Computed values

crystal  symmetry  case  functional  remark  result
Al₃AuCa₃Ge₂  P31m, no. 157  neutral aluminum antisite on the calcium site, 27-atom simulation cell  r2SCAN+SOC  -  average DOS within approximately ±0.4 eV of the Fermi level 0.224 states/eV per atom
L10 IrNb  -  niobium-site antimony, substitution level 1/16  r2SCAN+SOC  -  average DOS within approximately ±0.4 eV of the Fermi level 0.763 states/eV per atom
Nb₅Si₄  P6₃/mcm, no. 193  silicon-site arsenic (8-fold site), substitution level 1/16  r2SCAN  -  average DOS within approximately ±0.4 eV of the Fermi level 0.523 states/eV per atom
Ag₇Al₃  Pm, no. 6  -  LDA  doubtful  average DOS within approximately ±0.4 eV of the Fermi level 0.253 states/eV per atom
Cu₃Pt₂  P4/mmm, no. 123  -  AM05  -  average DOS within approximately ±0.4 eV of the Fermi level 0.802 states/eV per atom
Co₂Sc₃Zn₃  P6̄2m, no. 189  neutral zinc self-interstitial, 24-atom simulation cell  LDA  -  average DOS within approximately ±0.4 eV of the Fermi level 0.755 states/eV per atom
AuCu₄La₂Si₃  C222, no. 21  -  HSE06  -  average DOS within approximately ±0.4 eV of the Fermi level 0.320 states/eV per atom
Sc2Pt5Ge  Pbam  -  r2SCAN+D3(BJ)  -  average DOS within approximately ±0.4 eV of the Fermi level 0.539 states/eV per atom
Heusler AlCo₂Ti  -  cobalt-site tantalum, doped with 25% tantalum  MVS  -  average DOS within approximately ±0.4 eV of the Fermi level 0.739 states/eV per atom; spin polarization P close to the Fermi level 0.00 %; cell spin magnetic moment 2.344 μ_B; maximum local spin moment 1.457 μ_B
AuIn₂SbSn₂  R3̄m, no. 166  -  LDA  doubtful  average DOS within approximately ±0.4 eV of the Fermi level 0.501 states/eV per atom
Sc4CTeS  Imma  -  r2SCAN  -  average DOS within approximately ±0.4 eV of the Fermi level 0.607 states/eV per atom
Ca₃Ir₂Zn₃  Cmcm, no. 63  -  MGGAC  -  average DOS within approximately ±0.4 eV of the Fermi level 0.376 states/eV per atom
GaSiZr₄  I422, no. 97  neutral zirconium self-interstitial, 24-atom simulation cell  HSE06  -  average DOS within approximately ±0.4 eV of the Fermi level 0.485 states/eV per atom
Ba₆In₂O  P2₁/c, no. 14  neutral nitrogen interstitial defect, 36-atom simulation cell  r2SCAN  -  average DOS within approximately ±0.4 eV of the Fermi level 0.907 states/eV per atom
Cu₃SbSe₄  P4̄3m, no. 215  selenium-site bismuth, substitution level 1/16  r2SCAN+SOC  -  average DOS within approximately ±0.4 eV of the Fermi level 0.394 states/eV per atom
Ru5Rh3Co4  P3m1  -  WC  -  average DOS within approximately ±0.4 eV of the Fermi level 1.086 states/eV per atom; spin polarization P close to the Fermi level -8.82 %; maximum local spin moment 1.688 μ_B
La₂NiPt₃Si₄  C222, no. 21  silicon-site arsenic (site 2 of 3), substitution level 1/12  HSE06  -  average DOS within approximately ±0.4 eV of the Fermi level 0.385 states/eV per atom
Mg₂NSnY  P4/mmm, no. 123  neutral tin vacancy, 30-atom simulation cell  PBEsol  -  average DOS within approximately ±0.4 eV of the Fermi level 0.203 states/eV per atom
AgCl₃Cs  I4/mmm, no. 139  -  v2-sregTM  doubtful  average DOS within approximately ±0.4 eV of the Fermi level 0.234 states/eV per atom
Ge₃SiSn₂  I4̄m2, no. 119  -  LDA  -  average DOS within approximately ±0.4 eV of the Fermi level 0.065 states/eV per atom
Hf₃N₈Zr₅  P1̄, no. 2  neutral nitrogen vacancy (site 2 of 4), 32-atom simulation cell  HSE06  -  average DOS within approximately ±0.4 eV of the Fermi level 0.275 states/eV per atom
In₂PdPt₂Ti₃Zn  Amm2, no. 38  neutral platinum vacancy, 27-atom simulation cell  r2SCAN  -  average DOS within approximately ±0.4 eV of the Fermi level 0.721 states/eV per atom
Pt2B  P63/mmc  Cl substituting for B, 1 in 8  r2SCAN+D3(BJ)  -  average DOS within approximately ±0.4 eV of the Fermi level 0.387 states/eV per atom
Al₂C₂CrTi₃  P3m1, no. 156  titanium-site zirconium (site 3 of 3), substitution level 1/12  r2SCAN  -  average DOS within approximately ±0.4 eV of the Fermi level 0.468 states/eV per atom